Crystal & Symmetry & Case & Theory & E$_{form}$ [eV atom⁻¹] \\
\hline
V$_5$Al$_2$C$_3$ & R$\bar{3}$m & - & DFT-r2SCAN & -0.60 \\
Zr$_3$Rh & I$\bar{4}$2m & no spin & DFT-r2SCAN & -0.44 \\